Simulation summary

## Sc2Pd6B (No. 123)
r²SCAN results
formation enthalpy: -0.75 eV atom⁻¹

## Na2S2O7 (P1)
GGA-PBEsol results
formation enthalpy: -1.67 eV atom⁻¹
experiment: Na2S2O7 (P-1): formation enthalpy = -1925.1 kJ/mol, or -1.8138 eV/atom (298 K)

## Li2FeAlO4 (No. 121)
r²SCAN results
formation enthalpy: -2.38 eV atom⁻¹

## TlCdICl2 (No. 74)
r2SCAN+rVV10 results
formation enthalpy: -1.11 eV atom⁻¹

## EuFe2Os2B4 (P-4)
GGA-PBE results
formation enthalpy: -0.36 eV atom⁻¹

## Rh4Al3 (No. 148)
r²SCAN results
formation enthalpy: -0.95 eV atom⁻¹

## BaY2Se4 (No. 8)
HSEsol results
formation enthalpy: -2.21 eV atom⁻¹

## CsLuOF2 (P63/mmc), no spin
HSE06 results
formation enthalpy: -3.32 eV atom⁻¹